Simulation summary

Task: estimate the GGA-PBEsol result for the TiNiGa(10-10) surface [P-62m] (17.4 Å film).
Answer: workfunction 4.33 eV

Q: What does MS-PBEl give for TaSn2S4Se2 [Cm]?
A: The electronic DOS in a window of about ±0.2 eV centered on the Fermi energy is 0.212 states/eV per atom.

Q: What does r2SCAN meta-GGA give for Al substituting for Tl in Li2AgTlCl6 [R3] (1 in 4)?
A: The ΔE_sub is -3.39 eV.

Q: What does PBE0 give for Pb6S3Se2Te [P-3m1]?
A: The calculated largest eigenvalue gap in the neighborhood of the Fermi level is 1.420 eV and the calculated energy gap between occupied and unoccupied states is 1.420 eV.